Calculated properties

MgBe2Te3 (space group Cmc21) | r2SCAN | density ρ 4.53 g/cm^3 | energy relative to competing phases 34 meV per atom | cohesive energy (E_coh) 3.32 eV atom⁻¹
Y5InSe4 (space group I4/m) | r2SCAN+rVV10 | density ρ 5.83 g/cm^3 | energy relative to competing phases 0 meV per atom | cohesive energy (E_coh) 5.29 eV atom⁻¹ | D(EF) 0.32 per eV per atom
CaGeN (space group C2/m) | r2SCAN | density ρ 4.07 g/cm^3 | energy relative to competing phases 274 meV per atom | cohesive energy (E_coh) 4.12 eV atom⁻¹
CuRb2Br5 (space group I4mm) | r2SCAN+rVV10 | density ρ 4.04 g/cm^3 | energy relative to competing phases 33 meV per atom | cohesive energy (E_coh) 2.80 eV atom⁻¹
ZnOsSc2 (space group Fm-3m) | r2SCAN+rVV10 | density ρ 8.43 g/cm^3 | energy relative to competing phases 22 meV per atom | cohesive energy (E_coh) 5.14 eV atom⁻¹ | D(EF) 0.45 per eV per atom
Bi3Pt2Sb (space group P21) | r2SCAN+rVV10 | density ρ 12.74 g/cm^3 | cohesive energy (E_coh) 4.11 eV atom⁻¹ | D(EF) 0.233 per eV per atom
NbScGe (space group P4/nmm) | r2SCAN | density ρ 6.13 g/cm^3 | energy relative to competing phases -28 meV per atom | cohesive energy (E_coh) 5.50 eV atom⁻¹ | D(EF) 0.45 per eV per atom
LiSr3Tl (space group Cmcm) | r2SCAN+rVV10 | density ρ 4.14 g/cm^3 | energy relative to competing phases 22 meV per atom | cohesive energy (E_coh) 2.20 eV atom⁻¹ | D(EF) 0.67 per eV per atom
BiCu3Se4 (space group R3m) | HSE06 | density ρ 6.59 g/cm^3 | energy relative to competing phases 49 meV per atom
GdScO3 (space group Pnma) | r2SCAN | density ρ 6.65 g/cm^3 | energy relative to competing phases -6 meV per atom | cohesive energy (E_coh) 7.10 eV atom⁻¹; vs measured: density = 6.638 g/cm³ (perovskite, from unit-cell volume)
Sr3Ga2As4 (space group C2/c) | r2SCAN | density ρ 4.78 g/cm^3 | energy relative to competing phases -6 meV per atom | cohesive energy (E_coh) 3.56 eV atom⁻¹; vs measured: density = 4.847 g/cm³ (single crystal, 200 K, calculated from X-ray cell)
MnCoGa (space group I4mm), no spin | r2SCAN | density ρ 8.99 g/cm^3 | cohesive energy (E_coh) 3.39 eV atom⁻¹ | D(EF) 1.29 per eV per atom
Ga3Co8Fe4Ge (space group R-3m) | r2SCAN | density ρ 8.87 g/cm^3 | energy relative to competing phases -1 meV per atom | cohesive energy (E_coh) 4.55 eV atom⁻¹ | D(EF) 0.26 per eV per atom
ThGeO4 (space group I41/a) | r2SCAN+rVV10 | density ρ 8.05 g/cm^3 | energy relative to competing phases 1 meV per atom | cohesive energy (E_coh) 6.71 eV atom⁻¹; vs measured: density = 8.05 g/cm³ (scheelite (α), X-ray density)
wilkmanite (Ni3Se4) | r2SCAN | density ρ 6.87 g/cm^3 | energy relative to competing phases 40 meV per atom | cohesive energy (E_coh) 3.77 eV atom⁻¹ | D(EF) 0.42 per eV per atom; vs measured: density = 6.96 g/cm³ (wilkmanite, X-ray density)
Bi2Se3 (space group C2/m) | r2SCAN+rVV10 | density ρ 7.53 g/cm^3 | energy relative to competing phases 62 meV per atom | cohesive energy (E_coh) 3.00 eV atom⁻¹; vs measured: Bi2Se3 (R-3m): cohesive energy = 2.62 eV per atom (heats of formation); Bi2Se3 (paraguanajuatite, R-3m): density = 7.68 g/cm³ (single crystal)
maricite-type VMgAgO4 | r2SCAN | density ρ 4.90 g/cm^3 | energy relative to competing phases 11 meV per atom | cohesive energy (E_coh) 5.17 eV atom⁻¹
Ca3Al2O6 (space group R3) | r2SCAN | density ρ 2.97 g/cm^3 | energy relative to competing phases 59 meV per atom | cohesive energy (E_coh) 6.00 eV atom⁻¹; vs measured: Ca3Al2O6 (Pa-3): density = 3.04 g/cm³ (293 K)
YAlC (space group Cmcm) | rev-vdW-DF2 | density ρ 4.37 g/cm^3 | energy relative to competing phases -14 meV per atom | D(EF) 0.13 per eV per atom
In4Pd2Mg (space group P4/mmm) | r2SCAN | density ρ 8.16 g/cm^3 | energy relative to competing phases 64 meV per atom | cohesive energy (E_coh) 3.18 eV atom⁻¹ | D(EF) 0.30 per eV per atom
BeB2C2 (space group Pmmn) | r2SCAN | density ρ 2.33 g/cm^3 | energy relative to competing phases 12 meV per atom | cohesive energy (E_coh) 6.41 eV atom⁻¹
PbBe2SiAs4 (space group I-4) | r2SCAN | density ρ 5.45 g/cm^3 | energy relative to competing phases 59 meV per atom | cohesive energy (E_coh) 3.50 eV atom⁻¹
In2CuSe4 (space group I-4) | r2SCAN+rVV10 | density ρ 5.61 g/cm^3 | energy relative to competing phases 52 meV per atom | cohesive energy (E_coh) 3.39 eV atom⁻¹ | D(EF) 0.68 per eV per atom
V3SnO9 (space group Cc) | r2SCAN+U | density ρ 4.03 g/cm^3 | energy relative to competing phases 69 meV per atom
K2SeO4 (space group P21/c) | r2SCAN+rVV10 | density ρ 3.53 g/cm^3 | energy relative to competing phases 303 meV per atom | cohesive energy (E_coh) 3.57 eV atom⁻¹; vs measured: K2SeO4 (Pnma): density = 3.052 g/cm³ (single crystal, X-ray density, X-ray diffraction)
MgAg2GeTe4 (space group I-4) | r2SCAN | density ρ 5.35 g/cm^3 | energy relative to competing phases 4 meV per atom | cohesive energy (E_coh) 2.88 eV atom⁻¹
chalcopyrite SnMgP2 | r2SCAN+rVV10 | density ρ 3.44 g/cm^3 | cohesive energy (E_coh) 3.50 eV atom⁻¹
Sn3Ti2O10 (space group Cmm2) | r2SCAN | density ρ 5.93 g/cm^3 | energy relative to competing phases 32 meV per atom | cohesive energy (E_coh) 5.59 eV atom⁻¹
LiGeF3 (space group R3m) | r2SCAN+rVV10 | density ρ 3.51 g/cm^3 | energy relative to competing phases 89 meV per atom | cohesive energy (E_coh) 4.29 eV atom⁻¹
CuAlTe2 (space group I-42d) | r2SCAN | density ρ 5.24 g/cm^3 | energy relative to competing phases -37 meV per atom | cohesive energy (E_coh) 3.43 eV atom⁻¹; vs measured: density = 5.5 g/cm³ (chalcopyrite)
ordered Mg0.2Hg0.8S (space group I-4m2) | r2SCAN+rVV10 | density ρ 6.57 g/cm^3 | energy relative to competing phases 50 meV per atom | cohesive energy (E_coh) 2.50 eV atom⁻¹
scheelite-type MoEuO4 | r2SCAN+U | density ρ 6.28 g/cm^3 | energy relative to competing phases -62 meV per atom | D(EF) 0.52 per eV per atom